Computed values

Calculations on BaRh3B2 (#191) with SevenNet-0 (machine-learned potential) yield a bulk modulus of 155 GPa.
Calculations on IrPtGeSi (#26) with MACE-MPA-0 (machine-learned potential) yield a bulk modulus of 175 GPa.
Calculations on PbSnSSe (#160) with DFT-LDA yield a bulk modulus of 61 GPa.
Calculations on CaAgSI (#166) with PET-OMat-S+D3(BJ) (machine-learned potential) yield a bulk modulus of 33 GPa.